First-principles data

[DFT-r2SCAN] HfMo (Pm-3m, No. 221), (210)-oriented surface: work function Φ = 3.85 eV
[at 0 K, r2SCAN] Cs2RbTa3O6(BO3)2 (Amm2): largest clamped electro-optic coefficient = 51.36 pm/V, maximum clamped electro-optic figure of merit n³r = 439.1 pm/V, largest clamped electro-optic figure of merit n³r/ε with ε along the field = 9.77 pm/V
[r2SCAN+rVV10] MgZnGe2As4 (P222_1, No. 17): V/N = 24.0 Å^3/atom
[r2SCAN+rVV10] HgGaAlSiAs4 (P-42_1m, No. 113): E_f = -0.28 eV/atom
[DFT-r2SCAN] Sc2TiB5 (Cmcm, No. 63): magnetic moment per atom = 0.00 μB per atom
[r2SCAN+rVV10] Zn3SbTe2 (P3m1, No. 156), (01-11)-oriented surface: surface energy per unit area = 0.43 J/m²
[DFT-r2SCAN] NbV5Si2 (P-4m2): V/N = 13.4 Å^3/atom
[DFT-r2SCAN] PbRe2O8 (P-3, No. 147): bulk modulus K = 16 GPa
[DFT-r2SCAN] CsNbO2F2 (Amm2, No. 38): theoretical direct gap Eg^dir = 4.11 eV
[DFT-r2SCAN] Bi2O3 (C2/c, No. 15): r2SCAN-calculated ε_inf = 5.46
[DFT-r2SCAN] scheelite ZrGeO4: density = 6.02 g/cm3, formation energy with respect to competing phases = -15 meV/atom, atomization energy per atom = 6.29 eV/atom
[DFT-PBEsol] CdIn (I4_1md, No. 109), wavelength: 633, thickness: 10: lowest plasma energy ħω_p over all polarisations = 7.94 eV, intermediate principal plasma energy normalized to the largest = 0.92, spectral reflectance at 633 nm = 87 %, quasi-static Q_LSPR (−ε1/ε2) at 633 nm = 2.11, L* = 95, CIE a* = 0.00
[r2SCAN+DMFT at 600 K with no U on the anions, paramagnetic, at long wavelengths] rock-salt NiO, double counting: following, bands: r2scan, kelvin: 600, wavelength: 633: long-wavelength refractive index from DMFT = 1.98; vs expt.: NiO (Fm-3m): refractive index 2.37 (293 K)
[DFT-r2SCAN] TiMo3N (P4/nmm, No. 129): shear modulus of elasticity = 125 GPa, Young's modulus of elasticity = 325 GPa
[Boltzmann equation in PET-MAD, on a structure that the potential relaxed and DFT didn't] AlN (F-43m, No. 216), temperature: 300: mean phonon thermal conductivity κph at room temperature from the Peierls-Boltzmann equation with a learned interatomic potential = 289.65 W/(m K), lattice thermal conductivity along the most conductive direction at room temperature from the Boltzmann transport equation with a machine-learned potential = 289.65 W/(m K), phonon thermal conductivity κph in the direction where it is lowest, from the Boltzmann equation with an ML potential at room temperature = 289.65 W/(m K), MLIP-based Boltzmann-transport lattice thermal conductivity anisotropy (highest/lowest direction) at room temperature = 1.00, MLIP-BTE average κ_lat at room temperature with no isotope scattering = 289.96 W/(m K), average phonon linewidth as a percentage of frequency at room temperature from a BTE calculation with a machine learning potential (MLP) = 0.18 %; vs expt.: AlN (phase not stated): thermal conductivity 180 W/(m K) (ceramic, sintered with 8% Y2O3, yttrium aluminate second phase)
[phonons at Γ and the response to a field (r2SCAN+rVV10)] Ge5Te3SeS (R3m, No. 160), temperature: 300, bands: hse06, carriers: electrons, doping: 19: static permittivity entered in the AMSET transport calculation = 98.9, effective phonon energy for polar optical scattering = 21 meV
[DFT-r2SCAN] Zr2Nb3Co4CuSn5 (I-4m2, No. 119), temperature: 300: lattice thermal conductivity along the c axis at room temperature (BTE, r2SCAN) = 7.70 W/(m K)
[r2SCAN+rVV10] BaCdGeS4 (Fdd2, No. 43): minimum optical phonon frequency at q = 0 = 40 cm-1, highest Γ-point phonon frequency including LO–TO splitting = 424 cm-1, mean infrared-active phonon frequency = 139 cm-1
[r2SCAN+rVV10] Bi2Sb (Pmma), (011) surface: surface energy per unit area = 0.34 J/m²
[DFT-r2SCAN] Ra2GeO4 (Pnma, No. 62), (001)-oriented surface: surface energy per unit area = 0.57 J/m²
[strained cells' levels (r2SCAN, without spin-orbit coupling)] TlBiS2 (R-3m), temperature: 600, bands: hse06, carriers: electrons, doping: 19: electron DP constant = 4.2 eV
[DFT-r2SCAN] ScCoSn (P-62m, No. 189): E_f = -0.43 eV/atom
[r2SCAN+U] VO2F (Cc, No. 9): shear modulus of elasticity = 43 GPa, Young's modulus of elasticity = 88 GPa
[HSE06 with independent particles] LuBi3O6 (R3, No. 146), wavelength: 193: HSE06 absorption coefficient at 193 nm = 88.34 per μm, electronic dielectric constant ε∞ (HSE06, IPA) = 5.25, HSE06 Abbe number = 17.6
[DFT-r2SCAN] PbMg2O4 (Pbam, No. 55), (010)-oriented surface: surface energy per unit area = 1.02 J/m²
[r2SCAN+DMFT at 600 K with a fixed double counting, paramagnetic, with an assumed rate for phonons] V2Mn3Fe4AlSi2 (P-3m1, No. 164), double counting: fixed, bands: r2scan, kelvin: 600 (remark: with mostly assumed scattering): S(600 K) from paramagnetic DMFT = 67 μV/K
[DFT-r2SCAN] K8BaMg16Ga6F48 (Fm-3m): E_f = -3.37 eV/atom
[DFT-r2SCAN] Nb3O7F (Pmmn, No. 59), (100)-oriented surface: ionization energy = 7.56 eV
[Boltzmann equation in PET-OMat, on a structure that the potential relaxed and DFT didn't] TiPtSi (F-43m, No. 216), temperature: 300: proportion of lattice thermal conductivity due to interband phonon tunnelling at room temperature (Boltzmann transport, machine-learned interatomic potential) = 0.84 %, 4ph share of the total scattering rate of heat-carrying phonons at room temperature (phonon BTE with an ML potential) = 3.6 %, κ-weighted median phonon MFP (MLIP, BTE, 300 K) = 92.8 nm, aa component of the lattice thermal conductivity tensor at room temperature (phonon Boltzmann equation, ML interatomic potential) = 25.94 W/(m K), lattice contribution to the thermal conductivity along b at room temperature (Boltzmann transport, ML interatomic potential) = 25.94 W/(m K), c-axis phonon thermal conductivity κph at room temperature (Boltzmann transport equation, MLFF) = 25.94 W/(m K)
[DFT-r2SCAN] Heusler LiNi2Sn, (110)-oriented surface, spin polarization neglected: surface energy per unit area = 1.11 J/m²
[DFT-r2SCAN] LiPd3H4 (Pbam, No. 55), (201)-oriented surface: surface energy per unit area = 0.76 J/m²
[Boltzmann equation in PET-MAD, on a structure that the potential relaxed and DFT didn't] HfTa8Pt8AuGa9 (P31m, No. 157), temperature: 300: 4ph share of the total scattering rate of heat-carrying phonons at room temperature (phonon BTE with an ML potential) = 3.9 %, κ-weighted median phonon MFP (MLIP, BTE, 300 K) = 177.9 nm, aa component of the lattice thermal conductivity tensor at room temperature (phonon Boltzmann equation, ML interatomic potential) = 13.20 W/(m K), lattice contribution to the thermal conductivity along b at room temperature (Boltzmann transport, ML interatomic potential) = 13.20 W/(m K), c-axis phonon thermal conductivity κph at room temperature (Boltzmann transport equation, MLFF) = 13.49 W/(m K)